| crystal | space group | method | theoretical minimum direct band gap [eV] |
|---|---|---|---|
| monoclinic Cu₂InAlO₄ (copper indium aluminum oxide) | P2/m | DFT (PBE) | 1.135 |
| rhombohedral AgAu₃O₂ (silver gold oxide) | R3̄m | HSE06@PBE | 1.938 |